{"compound": "Na3As", "space_group": "P63/mmc", "system": "temperature: 300, carriers: electrons, doping: 19", "method": "AMSET in r2SCAN with spin-orbit coupling", "AMSET electron drift mobility at T = 300 K [cm² V⁻¹ s⁻¹]": 359, "S (AMSET, ne = 10¹⁹ cm⁻³, T = 300 K) [μV/K]": -79, "maximum n-type power factor at 300 K (AMSET) [μW/(cm K²)]": 4.9}